monoclinic Ga1 In1 O4 Zn1 (P2/m), lithium-magnesium pair (Li(Zn)–Mg(Zn)), Ga and Zn ordered in rows, charge -1, atom: Li with 5 O at 1.95 to 2.45 Å, part of the defect | HSE06 ΔSCF on r2SCAN geometries (remark: such values missed their lab check, which had only other elements) | Li 1s core-level shift with respect to Li_Zn in the -1 charge state: 0.03 eV
zincite (ZnO), lithium-tin pair (Li(Zn)–Sn(Zn)), charge +1, atom: Li with 4 O at 1.91 to 2.07 Å, part of the defect | HSE06 ΔSCF on r2SCAN geometries (remark: such values missed their lab check, which had only other elements) | Li 1s core-level shift with respect to Li_Zn in the -1 charge state: 1.07 eV